Computed values

Crystal, Case, Method, Remark, Eel(doublet) − Eel(quartet) [eV]
gaseous CoCp(NMe3)⁺, "quartet, cation of: (cyclopentadienyl)(trimethylamine)cobalt", PBE0-D3(BJ)//ωB97X-D3(BJ), "the doublet is spin-contaminated, so the true gap may differ much", 0.53